First-principles data

diffusion of the Si vacancy along the (211) twin boundary in C11b MoSi2 by DFT-r2SCAN (remark: not checked against measurements) → E_seg relative to the same defect in bulk MoSi2 (negative = bound) -1.43 eV